formula, system, functional, remark, "removal energy (at the easiest site found, with any ligands taken from the surface) [eV]"
Pt(111) + 3.7 Cl/nm² (adsorbed on the bare surface), "removal of one surface atom as PtCl2(g), 0.80 nm² surface cell", r²SCAN+rVV10, not checked against measurements; an upper bound, 5.19
"initially bare Si(111), with adatoms and rest atoms (2×2), after adsorbing 2.6 H per nm²", "removal of one surface atom as SiH2(g), 1.53 nm² cell", r²SCAN+rVV10, "not checked against measurements; a rebuilt layer, which a real surface needn't reach; an upper bound", 5.35